At the BEEF-vdW level, In₄Ni₄Ru₃FeMn₄ (P4̄3m, no. 215) shows a magnetic moment per atom of 1.1 μB/atom. At the r²SCAN level, Ni₃PtPd₃Mn (P4̄m2, no. 115) (remark: doubtful) shows a magnetic moment per atom of 0.9 μB/atom. According to GGA-PBEsol, PdCoFe₁₀ (C2/m, no. 12) has a magnetic moment per atom of 2.3 μB/atom. According to r²SCAN, Pt₄Co₂Fe₃Mn (Pmm2, no. 25) has a magnetic moment per atom of 1.9 μB/atom. According to GGA-PBEsol, fcc Fe (Fm-3m) (-1% uniaxial strain along [110]) has a magnetic moment per atom of 0.4 μB/atom. In the lab, Fe (fcc, Fm-3m) shows a saturation moment per atom of 2.5 μB (film, metastable fcc, epitaxial, high-spin, lattice constant 3.65 A). According to BEEF-vdW, CdErCsTe₃ (Cmcm, no. 63) has a magnetic moment per atom of 0.5 μB/atom. At the GGA-PBEsol level, HgZn₂Co₃Zr₃ (Amm2, no. 38) ((001) biaxial strain, ε = -1.5%) shows a magnetic moment per atom of 0.0 μB/atom. According to rVV10, Cu₃Co₂ (R3̄m, no. 166) has a magnetic moment per atom of 0.6 μB/atom. At the r²SCAN level, Zr2VFe3 (R-3m) (spins parallel) shows a magnetic moment per atom of 0.6 μB/atom. At the HSE level, PdNi₃La₄O₁₀ (P1̄, no. 2) shows a magnetic moment per atom of 0.2 μB/atom. At the DFT-LDA level, Mn₂VSi (P4/mmm, no. 123) ((001) biaxial strain, ε = +1.5%) shows a magnetic moment per atom of 0.2 μB/atom. At the r²SCAN level, RuFeNa₂Se₆ (R3̄, no. 148) shows a magnetic moment per atom of 0.3 μB/atom. At the r²SCAN level, L21 InAg₂Gd shows a magnetic moment per atom of 1.8 μB/atom. According to WC, CuNiCo₄ (P6̄, no. 174) has a magnetic moment per atom of 1.2 μB/atom. At the LAK level, Cd₃MnMg₄S₄Te₄ (Cm, no. 8) (uniaxial strain ε = +4.5% along [010]) shows a magnetic moment per atom of 0.3 μB/atom. According to PBEsol+SOC, Al₂MnGe (Cmcm, no. 63) (FM spin arrangement) has a magnetic moment per atom of 0.1 μB/atom. According to r²SCAN, Ag₅Cr (Cmmm, no. 65) (parallel spin alignment) has a magnetic moment per atom of 0.7 μB/atom. According to r²SCAN, In₅Cu₃Co₂ (P3m1, no. 156) (at 4 GPa) has a magnetic moment per atom of 0.3 μB/atom. At the GGA-PBEsol level, Ta3NbCo8Ga4 (Pm-3m) (spins ferromagnetic) shows a magnetic moment per atom of 0.5 μB/atom. At the GGA-PBEsol level, MnBaAs (P4/nmm, no. 129) (at 4.5 GPa) shows a magnetic moment per atom of 0.6 μB/atom. According to rMS-RPBEl, BaYMn4P4 (P4/mmm) has a magnetic moment per atom of 0.7 μB/atom. According to WC, Ti₂NaO₄ (Pnma, no. 62) has a magnetic moment per atom of 0.1 μB/atom. At the DFT-LDA level, Al₃Cr (I4/mmm, no. 139) (remark: not the ground state) shows a magnetic moment per atom of 0.6 μB/atom. According to PBEsol+SOC, GaFeNi₂N (P4/mmm, no. 123) has a magnetic moment per atom of 0.4 μB/atom.